DFT results

| formula | symmetry | theory | calculated band gap [eV] |
|---|---|---|---|
| C10H22O4 | P2_1/c, no. 14 | HSE06 hybrid DFT | 7.44 |
| BaBe2P2O8 | P-3m1, no. 164 | HSE06 hybrid DFT | 6.85 |
| AgBaTe2Se4 | I-42m, no. 121 | r2SCAN+rVV10 | 0.00 |
| AlInCu2SeS3 | P1, no. 1 | HSE06 hybrid DFT | 1.88 |
| LuCaNa2F8 | I-4m2, no. 119 | HSE06 hybrid DFT | 0.00 |
| Pd4Ag3YO12 | Im-3, no. 204 | r2SCAN meta-GGA | 0.00 |
| C9H18ClN | P2_1, no. 4 | r2SCAN+rVV10 | 5.76 |
| CrFeN2 | I-42d, no. 122 | r2SCAN meta-GGA | 0.00 |